DFT results

SrEuSe4 [P4/nbm]
functional: r2SCAN
magnetization M: 1.17 μ_B/atom

Ti2WAl [Cmcm]
functional: r2SCAN
magnetization M: 0.00 μ_B/atom

clinopyroxene CaFeGe2O6
functional: r2SCAN+U
crystal density: 4.60 g cm⁻³
decomposition energy ΔEd (compound minus competing phases): 0 meV atom⁻¹

Zr2Ir2Si [I4/mmm], no spin
functional: r2SCAN
crystal density: 10.04 g cm⁻³
cohesive energy (E_coh): 6.31 eV atom⁻¹
total DOS at the Fermi energy: 1.043 per eV per atom

I-Cu2MoS4 [I-42m]
functional: HSE06
theoretical energy gap: 1.89 eV

TiMo2Al [Fm-3m]
functional: r2SCAN
highest magnetic moment on any atom: 0.26 Bohr magnetons
μ0M: 0.18 T
abs(P(EF)): 12 %
energy of the lowest non-ferromagnetic order relative to the ferromagnetic state: 1.5 meV per magnetic atom

K3InBr3Cl [Pm-3m]
functional: HSE06
theoretical smallest direct band-gap energy Eg,dir: 2.53 eV

Lu2AuO2F3 [R-3m]
functional: HSE06
theoretical energy gap: 4.03 eV

K4Ni3O7 [C2]
functional: r2SCAN+U
theoretical energy gap: 1.24 eV

LiLaOS [P4/nmm]
functional: r2SCANh
formation enthalpy: -2.77 eV atom⁻¹

Sc3Zr6In [P2_1/m]
functional: r2SCAN
formation enthalpy: -0.14 eV atom⁻¹

defect chalcopyrite cadmium selenogallate
functional: DD-RSH-CAM with spin-orbit coupling
theoretical DD-RSH-CAM direct–fundamental gap difference Eg,dir − Eg: 0.00 eV

NaCu3CrS4 [P-43m]
functional: r2SCAN
magnetization M: 0.00 μ_B/atom

Ag3Au5S4 [P1]
functional: r2SCAN with spin-orbit coupling
VB-edge spin splitting Δv from r2SCAN: 30 meV
r²SCAN spin-splitting energy ΔE at the CBM: 75 meV
ΔE_valley (VBM, r2SCAN): 0.000 meV

Sc3Mn2P3 [P4/nmm]
functional: PBEsol
crystal density: 4.58 g cm⁻³
total DOS at the Fermi energy: 0.63 per eV per atom

dialuminium titanium pentaoxide [P-1]
functional: r2SCAN+rVV10
theoretical smallest direct band-gap energy Eg,dir: 3.98 eV